Formula	Symmetry	Case	Method	Remark	Result
gas-phase dissociation PMe2(NEt2) → PMe(NEt2) + CH3	-	-	PBE0-D3(BJ)//ωB97X-D3(BJ)	not checked against measurements	0 K bond dissociation energy 2.84 eV
amorphous Al₂O₃ with 7.2 OH/nm²	-	bis(ethylcyclopentadienyl)ruthenium adsorbed on a full inhibitor layer of ethanol (bound by EtOH + OH* → C2H5O* + H2O; 5.4 per nm²), A = 1.11 nm² per cell	transition-state theory on rev-vdW-DF2//r²SCAN+rVV10	not checked against measurements; one patch of a glass that a learned potential made; the slab has a lower form; with estimated vibrations	Arrhenius Ea for molecular desorption at 250 °C 0.55 eV; log10(k_des/s⁻¹) for molecular desorption at 150 °C 11.7; log10(k_des/s⁻¹) for molecular desorption at 250 °C 12.9
gas-phase ion-pair formation e⁻ + Mo(NtBu)F2 → MoF2⁻ + NtBu⁺ (rearranged) + e⁻	-	-	ωB97M-V//ωB97X-D3(BJ)	not checked against measurements; a ground state's spin is unsure	Eth (thermochemical, 0 K) 9.49 eV
two-atom system of uncharged Mn and La in free space	-	b = 0 trajectory on the lowest electronic state found, as a function of relative translational energy	scalar-relativistic r²SCAN	not checked against measurements; r2SCAN's free La atom has a configuration that isn't the lowest in CCSD(T)	minimum interatomic separation R_min in a collision at 1 eV 1.719 Å; minimum interatomic separation R_min in a collision at 3 eV 1.640 Å; minimum interatomic separation R_min in a collision at 10 eV 1.485 Å; minimum interatomic separation R_min in a collision at 30 eV 1.295 Å; minimum interatomic separation R_min in a collision at 100 eV 1.060 Å
SiH₂Cl₂ on Si₀.₅Ge₀.₅(100) with mixed Si–Ge dimers, OH on the Si end and H on the Ge end, on alternate sides of the row	-	not dissociated, surface concentration 0.82E14 cm-2	r²SCAN+rVV10	one random arrangement of the alloy	shortest H-bond distance r(H···Cl), surface O-H donor 2.34 Å; largest change in d(Si–Cl) from the free to the adsorbed molecule 0.041 Å; largest change in d(Si–H) from the free to the adsorbed molecule -0.007 Å
the gas-phase reaction CoCp(CO)(OH2) → CoCp(CO) + H2O	-	-	CCSD(T)//PBE0-D3(BJ)	a ground state's spin is unsure; a large T1 diagnostic	bond dissociation enthalpy at 298 K 26.4 kJ/mol
gas-phase NbF₂Cl₂ fragmenting into NbF₂Cl and atomic chlorine	-	-	B2GP-PLYP-D3(BJ)//ωB97X-D3(BJ)	not checked against measurements	0 K bond dissociation energy 4.11 eV
monoclinic zirconium dioxide	P2₁/c	(Hᵢ–Al_{Zr}) defect complex, charge -2, C1 symmetry, local vibrational mode: the 2nd highest of 3	HSE06 at r²SCAN's lattice	-	vibrational wavenumber in the harmonic approximation using a cell with 72 sites and a single k point 1337 cm^-1
(112) facet of tetragonal WSi₂, Si-terminated, with adsorbed CN	-	in-plane cell area 1.24 nm²	rev-vdW-DF2	not checked against measurements; the surface itself rearranges; lies above a mixture of thinner and denser layers in rev-vdW-DF2	adsorbate formation energy, averaged over all adsorbates at 6.4/nm², with respect to CH₄(g), NH₃(g) and H₂(g) 2.60 eV; adsorbate formation energy, averaged over all adsorbates at 8.0/nm², with respect to CH₄(g), NH₃(g) and H₂(g) 2.67 eV
a-InGaZnO₄ (low density, 4.75 g/cc)	-	O atom (bonded to 3 Ga; 2.63 Å from the defect) at an O vacancy holding one H (charge -1; as H on metal; the missing O was bonded to 2 In and 1 Ga; nearest metals Ga at 1.8 Å, In at 2.2 Å, Zn at 2.7 Å, Ga at 3.0 Å and In at 3.2 Å)	DFT (r2SCAN)	not checked against measurements; a learned potential made the glass; it may ionize in a larger cell; metals trap two of the electrons, and in HSE06 such forms are almost never as stable as charge +1; without the cell's charged background, about 0.2 eV higher per unit of positive charge; with the core hole its sign may differ	initial-state oxygen 1s core-electron binding energy minus its mean value in the film without defects 0.66 eV; O 1s BE shift (initial state only, same atom, defective minus pristine) -0.10 eV
gaseous AlMe3(NMe3)⁺	-	doublet, cation of: trimethyl(trimethylamine)aluminium	ωB97X-D3(BJ)	-	largest C–Al–N bond angle 111 °
H-covered Ge(111)	-	reaction PH3(g) + H* → PH2* + H2(g) (exchange with a surface group; the two bonds swap partners) at a surface Ge atom, A = 1.25 nm² per surface cell	transition-state theory on r²SCAN+rVV10	not checked against measurements	log10 of the gas-surface reaction rate in s⁻¹ per free site at a reactant gas pressure of 1 Torr and 300 °C -13.0; log10 of the gas-surface reaction rate in s⁻¹ per free site at a reactant gas pressure of 1 Torr and 400 °C -10.6; log10 of the gas-surface reaction rate in s⁻¹ per free site at a reactant gas pressure of 1 Torr and 500 °C -8.7